Crystal & Space group & Method & Surface energy per unit area [J/m²] \\
\hline
Pt$_{2}$CsB$_{2}$(0 0 1) surface & No. 139 & r²SCAN+rVV10 & 0.55 \\